h-BN-like GaN with 33.3% Lu substitution on the cation sublattice, layers constrained to be planar, epitaxially strained to the (0001) plane of the wurtzite phase at 0% biaxial strain, single Ga32Lu16N48 SQS | HSE06 on r2SCAN+rVV10 geometries (remark: not checked against measurements) | anion-aligned VBM shift from the wurtzite film 0.72 eV | anion-aligned CBM shift from the wurtzite film 0.21 eV
AlN with dual cation substitution by Ca (8.33%) and Zr (8.33%) in the layered-hexagonal (h-BN-type) phase, layers held planar, epitaxially strained to the (0001) plane of the wurtzite phase at +1% biaxial strain, single Al40Ca4Zr4N48 SQS | HSE06 on r2SCAN+rVV10 geometries (remark: not checked against measurements) | anion-aligned VBM shift from the wurtzite film 0.83 eV | anion-aligned CBM shift from the wurtzite film -0.01 eV
GaN with dual cation substitution by Mg (16.7%) and Si (16.7%) in the layered-hexagonal (h-BN-type) phase, layers held planar, epitaxially strained to the (0001) plane of the wurtzite phase at 0% biaxial strain, single Ga32Mg8Si8N48 SQS | HSE06 on r2SCAN+rVV10 geometries (remark: not checked against measurements) | anion-aligned VBM shift from the wurtzite film 0.22 eV | anion-aligned CBM shift from the wurtzite film 0.16 eV
layered hexagonal (held flat) AlN with Mg on 16.7% of the cation sites and Ti on 16.7% of the cation sites, clamped to the wurtzite phase's (0001) plane at +1% biaxial strain, one quasi-random Al32Mg8Ti8N48 cell | HSE06 on r2SCAN+rVV10 geometries (remark: not checked against measurements) | anion-aligned VBM shift from the wurtzite film 0.76 eV | anion-aligned CBM shift from the wurtzite film -0.53 eV